First-principles data

We ran LAK on r2SCAN geometries on an O atom (bonded to 2 Ga and 1 Zn; to 2 Ga and 2 Zn without the defect; 2.41 Å from the defect) at an O vacancy holding one H (charge -1; as H on metal; the missing O was bonded to 1 Ga and 3 Zn; nearest metals Zn at 1.9 Å, Zn at 2.0 Å, Ga at 2.1 Å, Zn at 2.7 Å and Ga at 2.8 Å) in amorphous 1:3:6 indium-gallium-zinc oxide (remark: such values missed their lab check; a learned potential made the glass; metals trap two of the electrons, and in HSE06 such forms are almost never as stable as charge +1) and found that its ¹⁷O C_Q is -3.37 MHz. When an O atom (bonded to 1 Ga and 2 Zn; 2.99 Å from the defect) at an O vacancy holding one H (charge +1; as H on metal; the missing O was bonded to 2 Ga and 1 Zn; nearest metals Ga at 1.7 Å, Zn at 1.8 Å, Ga at 3.0 Å, Zn at 3.3 Å and Ga at 3.5 Å) in amorphous gallium zinc oxide with an atomic Ga:Zn ratio of 2:1 is calculated with HSE06 on r2SCAN geometries (remark: such values missed their lab check; a learned potential made the glass), the ¹⁷O C_Q is 5.40 MHz.